compound; case; theory; remark; calculated mean energy of the minority-spin Sn s level in the gap (above the valence band edge) [eV]; calculated bottom of the minority-spin Sn s level in the gap (above the valence band edge) [eV]; calculated top of the minority-spin Sn s level in the gap (above the valence band edge) [eV]; filling of the minority-spin Sn s level in the gap [%]; share on Sn of the minority-spin Sn s level in the gap [%]
Al-site-doped AlN (P63mc, [Sn]/([Sn]+[Al]) = 6.25%, N_Sn = 3.0×10²¹ cm⁻³); neutral dopants arranged periodically, fixed undoped r2SCAN cell, without spin-orbit interaction; TASK on r²SCAN geometries; "not checked against measurements; its carriers are neither clearly free nor bound"; 5.26; 5.06; 5.49; 0.0; 31